First-principles data

Within r2SCAN+rVV10, a polar o-phase (Pca21) ZrO₂ (011) film with 12 layers of metal ions and vacuum on both sides (polarization along c, per 38 Å² cell: 3 H₂O on each side, 1 H⁺ removed from the positive side and added to the negative side) (remark: not checked against measurements) is found to have an average bond length d_avg in cation layer 1 counted from the face on the positive side of the polarization of 2.124 angstrom, an average bond length d_avg in cation layer 2 counted from the face on the positive side of the polarization of 2.160 angstrom, an average bond length d_avg in cation layer 3 counted from the face on the positive side of the polarization of 2.148 angstrom, an average bond length d_avg in cation layer 4 counted from the face on the positive side of the polarization of 2.149 angstrom, an average bond length d_avg in cation layer 5 counted from the face on the positive side of the polarization of 2.149 angstrom and an average bond length d_avg in cation layer 6 counted from the face on the positive side of the polarization of 2.148 angstrom.

a free-standing (100) slab of antipolar orthorhombic (Pbca) HfO₂ with 6 cation layers (Miller indices refer to a 10.0 × 5.2 × 5.0 Å cell, 2 O per 26 Å² cell on each surface replaced by 2 F each) was studied in r2SCAN+rVV10 (remark: not checked against measurements), where its mean cation–anion bond length in cation layer 1 (numbered from the surface, average of the two faces) equals 2.097 angstrom, its mean cation–anion bond length in cation layer 2 (numbered from the surface, average of the two faces) equals 2.130 angstrom and its mean cation–anion bond length in cation layer 3 (numbered from the surface, average of the two faces) equals 2.130 angstrom.

Within r2SCAN+rVV10, a substrate-free Hf₀.₅Zr₀.₅O₂ film 5 cation layers thick, cut parallel to the (111) plane of the monoclinic P21/c crystal (interleaved Hf and Zr planes, top and bottom surfaces each with 3 HCl adsorbed per 49 Å² cell) (remark: not checked against measurements; sensitive to the arrangement of H) is found to have a ⟨d_bond⟩ in cation layer 1 from the higher-E_vac face of 2.172 angstrom, a ⟨d_bond⟩ in cation layer 2 from the higher-E_vac face of 2.131 angstrom, a ⟨d_bond⟩ in cation layer 3 from the higher-E_vac face of 2.134 angstrom, a ⟨d_bond⟩ in cation layer 4 from the higher-E_vac face of 2.134 angstrom and a ⟨d_bond⟩ in cation layer 5 from the higher-E_vac face of 2.193 angstrom.

Within r2SCAN+rVV10, an unsupported ultrathin film of rutile-phase TiO₂ (P42/mnm) consisting of 6 cation planes parallel to (100) (2×2 cell, with 3 × (O replaced by 2 F) on each face per 54 Å² cell) (remark: not checked against measurements) is found to have a mean cation–anion bond length in cation layer 1 (numbered from the surface, average of the two faces) of 1.876 angstrom, a mean cation–anion bond length in cation layer 2 (numbered from the surface, average of the two faces) of 1.940 angstrom and a mean cation–anion bond length in cation layer 3 (numbered from the surface, average of the two faces) of 1.951 angstrom.